DFT results

SiOCH, modeled as methylated amorphous SiO2 with 2.8 Si-CH3 and 1.4 OH per nm², tetraisopropoxohafnium adsorbed, 1.45 nm² supercell / ωB97M-V//r²SCAN+rVV10 (remark: not checked against measurements; one patch of a glass that a learned potential made; the slab may have a lower form) / energy of molecular adsorption, with negative values meaning bound -1.57 eV
amorphous Si3N4 with 4.3 NH2 and 4.3 NH per nm², HfCl4 adsorbed on a full inhibitor layer of acetylacetone (enol) (bound by Hacac + NH2* → C5H7O2* + NH3; 3.4 per nm²), less one molecule per cell,, 1.16 nm² cell / rev-vdW-DF2//r²SCAN+rVV10 (remark: not checked against measurements; one patch of a glass that a learned potential made; the slab has a lower form) / energy of molecular adsorption, with negative values meaning bound -1.35 eV
bare W(110), MoOCl4 adsorbed on a full inhibitor layer of butylphosphonic acid (bound by BuPO3H2 → PC4H10O3* + ½ H2; 5.4 per nm²), less one molecule per cell,, 1.48 nm² cell / r²SCAN+rVV10 (remark: not checked against measurements; the adsorbed precursor is ionized, so this holds only at about one per cell; the reference layer relaxed to a lower form) / energy of molecular adsorption, with negative values meaning bound -2.88 eV
clean amorphous Al2O3, MoCl5 adsorbed, 1.11 nm² supercell / r²SCAN+rVV10 (remark: one patch of a glass that a learned potential made; the adsorbed molecule has a nearly broken bond) / energy of molecular adsorption, with negative values meaning bound -2.86 eV
Cu (111), bare, HfCl4 adsorbed on a full inhibitor layer of 1-octanethiol (bound by OctSH → C8H17S* + ½ H2; 6.1 per nm²), less one molecule per cell,, 1.48 nm² supercell / rev-vdW-DF2//r²SCAN+rVV10 (remark: not checked against measurements) / energy of molecular adsorption, with negative values meaning bound -0.51 eV
TiN(100) (clean surface), (benzene)(1,3-cyclohexadiene)ruthenium adsorbed on a full inhibitor layer of acetic acid (bound by AcOH → C2H3O2* + ½ H2; 5.6 per nm²), 1.78 nm² supercell / optB88-vdW//r²SCAN+rVV10 (remark: not checked against measurements) / energy of molecular adsorption, with negative values meaning bound -0.69 eV
Ru (0001), bare, tetrakis(ethylmethylamido)hafnium adsorbed on a full inhibitor layer of trimethoxy(propyl)silane (bound by Si(nPr)(OMe)3 → SiC6H15O3* + ½ H2; 1.9 per nm²), 1.57 nm² supercell / r²SCAN+rVV10 (remark: not checked against measurements) / energy of molecular adsorption, with negative values meaning bound -0.91 eV
amorphous HfO2 surface bearing 6.7 OH groups per nm², tetrakis(tert-butoxo)hafnium adsorbed on a full inhibitor layer of butylphosphonic acid (bound by BuPO3H2 + OH* → PC4H10O3* + H2O; 3.3 per nm²), 1.19 nm² supercell / rev-vdW-DF2//r²SCAN+rVV10 (remark: not checked against measurements; crowded by its periodic images; one patch of a glass that a learned potential made) / energy of molecular adsorption, with negative values meaning bound -0.88 eV